optB88-vdW//rev-vdW-DF2 gives the CH3C(ads) layer on TaN(10-11) (ε phase, N-term.) (1.12 nm² cell) (remark: not checked against measurements; the surface itself rearranges; at best metastable in rev-vdW-DF2; a forced packing, past saturation) a ΔEf per adsorbate at 12.5 nm^-2 vs. CH4(g) and H2(g), mean of 2.85 eV.
RPBE//rev-vdW-DF2 gives Cu adatoms on Cu(111) (0.9 nm² cell) (remark: not checked against measurements) a ΔEf per adsorbate at 1.1 nm^-2 vs. Cu(s), mean of 0.70 eV, a ΔEf per adsorbate at 17.7 nm^-2 vs. Cu(s), mean of -0.01 eV and a ΔEf per adsorbate at 21.1 nm^-2 vs. Cu(s), mean of 0.20 eV.
optB88-vdW//rev-vdW-DF2 gives P/Pt(111) adlayer system with atomic P (1.29 nm² cell) (remark: the surface itself rearranges; may be far too high, as forms that rebuild the surface were set aside) a ΔEf per adsorbate at 14.8 nm^-2 vs. PH3(g) and H2(g), mean of -0.81 eV.
RPBE//rev-vdW-DF2 gives an adsorbate layer of CN on NiSi2(111) with Si termination (1.15 nm² cell) (remark: not checked against measurements) an adlayer energy of formation normalized per adsorbate, 0.9 adsorbates per nm², reference gases CH4, NH3 and H2 of 2.82 eV, an adlayer energy of formation normalized per adsorbate, 3.5 adsorbates per nm², reference gases CH4, NH3 and H2 of 2.98 eV, an adlayer energy of formation normalized per adsorbate, 5.2 adsorbates per nm², reference gases CH4, NH3 and H2 of 3.07 eV and an adlayer energy of formation normalized per adsorbate, 7.8 adsorbates per nm², reference gases CH4, NH3 and H2 of 3.16 eV.
RPBE//rev-vdW-DF2 gives CH overlayer on θ-CuAl2(001) with Al termination (1.46 nm² cell) (remark: not checked against measurements; the surface itself rearranges) a ΔEf per adsorbate at 2.7 nm^-2 vs. CH4(g) and H2(g), mean of 0.94 eV, a ΔEf per adsorbate at 5.5 nm^-2 vs. CH4(g) and H2(g), mean of 0.93 eV, a ΔEf per adsorbate at 6.2 nm^-2 vs. CH4(g) and H2(g), mean of 1.07 eV, a ΔEf per adsorbate at 6.8 nm^-2 vs. CH4(g) and H2(g), mean of 1.16 eV, a ΔEf per adsorbate at 8.2 nm^-2 vs. CH4(g) and H2(g), mean of 1.32 eV and a ΔEf per adsorbate at 8.9 nm^-2 vs. CH4(g) and H2(g), mean of 1.40 eV.
RPBE//rev-vdW-DF2 predicts that an adsorbate layer of SiH on Mo3Si(110) with Si termination (1.35 nm² cell) (remark: not checked against measurements) has a ΔEf per adsorbate at 14.0 nm^-2 vs. SiH4(g) and H2(g), mean of 0.12 eV.
optB88-vdW//rev-vdW-DF2 gives atomic P adlayer on Al-terminated RuAl(100) (1.07 nm² cell) (remark: not checked against measurements; at best metastable in rev-vdW-DF2) a ΔEf per adsorbate at 14.9 nm^-2 vs. PH3(g) and H2(g), mean of -0.35 eV.
optB88-vdW//rev-vdW-DF2 predicts that an adsorbed layer of NH on Si-terminated C54-TiSi2(111) (1.36 nm² cell) (remark: not checked against measurements; the surface itself rearranges) has a ΔEf per adsorbate at 2.2 nm^-2 vs. NH3(g) and H2(g), mean of -0.60 eV, a ΔEf per adsorbate at 4.4 nm^-2 vs. NH3(g) and H2(g), mean of -0.56 eV, a ΔEf per adsorbate at 11.0 nm^-2 vs. NH3(g) and H2(g), mean of -0.58 eV, a ΔEf per adsorbate at 13.2 nm^-2 vs. NH3(g) and H2(g), mean of -0.60 eV, a ΔEf per adsorbate at 15.4 nm^-2 vs. NH3(g) and H2(g), mean of -0.56 eV and a ΔEf per adsorbate at 16.1 nm^-2 vs. NH3(g) and H2(g), mean of -0.56 eV.
optB88-vdW//rev-vdW-DF2 gives an adlayer of atomic C on Ir(111) (1.03 nm² cell) (remark: a forced packing, past saturation) a ΔEf per adsorbate at 15.5 nm^-2 vs. CH4(g) and H2(g), mean of 3.27 eV.
rev-vdW-DF2 gives an adsorbate layer of NH2 on Al3Ti(110) with Al termination (1.4 nm² cell) (remark: not checked against measurements) a ΔEf per adsorbate at 0.7 nm^-2 vs. NH3(g) and H2(g), mean of -1.06 eV, a ΔEf per adsorbate at 2.9 nm^-2 vs. NH3(g) and H2(g), mean of -1.01 eV, a ΔEf per adsorbate at 4.3 nm^-2 vs. NH3(g) and H2(g), mean of -0.91 eV and a ΔEf per adsorbate at 5.7 nm^-2 vs. NH3(g) and H2(g), mean of -0.84 eV.
RPBE//rev-vdW-DF2 predicts that SiH adsorbed on Mo(321) (1.11 nm² cell) has a ΔEf per adsorbate at 11.7 nm^-2 vs. SiH4(g) and H2(g), mean of -1.01 eV and a ΔEf per adsorbate at 12.6 nm^-2 vs. SiH4(g) and H2(g), mean of -0.92 eV.
rev-vdW-DF2 gives an adlayer of atomic Al on Al-terminated γ-TiAl(110) (1.37 nm² cell) (remark: not checked against measurements) a ΔEf per adsorbate at 0.7 nm^-2 vs. Al(s), mean of 0.23 eV, a ΔEf per adsorbate at 8.8 nm^-2 vs. Al(s), mean of -0.15 eV, a ΔEf per adsorbate at 11.0 nm^-2 vs. Al(s), mean of -0.15 eV and a ΔEf per adsorbate at 17.5 nm^-2 vs. Al(s), mean of -0.12 eV.
optB88-vdW//rev-vdW-DF2 gives Al(CH3) adsorbed on Rh(111) (1.01 nm² cell) (remark: not checked against measurements) a mean energy of formation per adsorbate from Al(s), CH4(g) and H2(g) at 9.9 per nm² of -1.24 eV and a mean energy of formation per adsorbate from Al(s), CH4(g) and H2(g) at 11.9 per nm² of -0.66 eV.
optB88-vdW//rev-vdW-DF2 predicts that Cl/RuSi(110) with mixed Ru/Si termination (CsCl-type) (0.97 nm² cell) (remark: not checked against measurements) has an E_f per adsorbate at 1.0 nm⁻² (average, referenced to Cl2(g)) of -1.62 eV, an E_f per adsorbate at 3.1 nm⁻² (average, referenced to Cl2(g)) of -1.65 eV, an E_f per adsorbate at 4.1 nm⁻² (average, referenced to Cl2(g)) of -1.67 eV, an E_f per adsorbate at 5.1 nm⁻² (average, referenced to Cl2(g)) of -1.66 eV, an E_f per adsorbate at 6.2 nm⁻² (average, referenced to Cl2(g)) of -1.67 eV and an E_f per adsorbate at 7.2 nm⁻² (average, referenced to Cl2(g)) of -1.64 eV.
optB88-vdW//rev-vdW-DF2 predicts that OH adsorbed on IrSi(011) with Si termination (axes b < a < c) (1.57 nm² cell) (remark: not checked against measurements) has a ΔEf per adsorbate at 0.6 nm^-2 vs. H2O(g) and H2(g), mean of -1.29 eV, a ΔEf per adsorbate at 2.5 nm^-2 vs. H2O(g) and H2(g), mean of -1.34 eV, a ΔEf per adsorbate at 5.1 nm^-2 vs. H2O(g) and H2(g), mean of -1.37 eV and a ΔEf per adsorbate at 5.7 nm^-2 vs. H2O(g) and H2(g), mean of -1.24 eV.
optB88-vdW//rev-vdW-DF2 gives an adlayer of Me-amd on Ru(10-15) (1.69 nm² cell, Me-amd: N,N'-dimethylacetamidinate) (remark: not checked against measurements) an adlayer energy of formation normalized per adsorbate, 4.1 adsorbates per nm², reference gases CH4, NH3 and H2 of 2.90 eV.
RPBE//rev-vdW-DF2 gives an adlayer of NH2 on Si-terminated TaSi2(10-12) (1.53 nm² cell) (remark: not checked against measurements; the surface itself rearranges; lies above a mixture of thinner and denser layers in rev-vdW-DF2) a ΔEf per adsorbate at 13.8 nm^-2 vs. NH3(g) and H2(g), mean of 0.17 eV.
optB88-vdW//rev-vdW-DF2 gives an adlayer of Cp on Si-terminated HfSi(210) (axes b < c < a) (2.14 nm² cell) (remark: not checked against measurements; at best metastable in rev-vdW-DF2; a forced packing, past saturation; lies above a mixture of thinner and denser layers in rev-vdW-DF2) a ΔEf per adsorbate at 4.2 nm^-2 vs. CH4(g) and H2(g), mean of 5.11 eV.
rev-vdW-DF2 gives NiSi(111) slab with Ni/Si termination and a CHC adsorbate layer (1.16 nm² cell) (remark: not checked against measurements; the surface itself rearranges) a ΔEf per adsorbate at 10.4 nm^-2 vs. CH4(g) and H2(g), mean of 3.80 eV.
rev-vdW-DF2 predicts that an adsorbed layer of chlorine atoms on the mixed Mo–N termination of beta-Mo2N(001) (1.08 nm² cell) (remark: not checked against measurements) has an E_f per adsorbate at 10.2 nm⁻² (average, referenced to Cl2(g)) of -2.20 eV and an E_f per adsorbate at 11.1 nm⁻² (average, referenced to Cl2(g)) of -2.09 eV.
r2SCAN+rVV10//rev-vdW-DF2 gives NH2 adsorbed on PtSi(011) with Si termination (axes b < a < c) (1.58 nm² cell) (remark: not checked against measurements; the surface itself rearranges; at best metastable in rev-vdW-DF2; may be far too high, as forms that rebuild the surface were set aside) a ΔEf per adsorbate at 12.7 nm^-2 vs. NH3(g) and H2(g), mean of -0.20 eV and a ΔEf per adsorbate at 13.3 nm^-2 vs. NH3(g) and H2(g), mean of 0.02 eV.
RPBE//rev-vdW-DF2 predicts that an adlayer of atomic F on Co/Si-terminated CoSi2(110) (1.21 nm² cell) (remark: not checked against measurements) has an E_f per adsorbate at 0.8 nm⁻² (average, referenced to F2(g)) of -3.62 eV and an E_f per adsorbate at 2.5 nm⁻² (average, referenced to F2(g)) of -3.66 eV.
rev-vdW-DF2 predicts that (10-11)-oriented, silicon-terminated hexagonal MoSi2 with an atomic oxygen overlayer (1.07 nm² cell) (remark: not checked against measurements; the surface itself rearranges; at best metastable in rev-vdW-DF2; lies above a mixture of thinner and denser layers in rev-vdW-DF2; may be far too high, as forms that rebuild the surface were set aside) has an E_f per adsorbate at 16.9 nm⁻² (average, referenced to O2(g)) of -3.54 eV.
RPBE//rev-vdW-DF2 predicts that CHC adsorbed on Co(0001) (0.85 nm² cell) (remark: not checked against measurements) has a ΔEf per adsorbate at 8.2 nm^-2 vs. CH4(g) and H2(g), mean of 3.93 eV.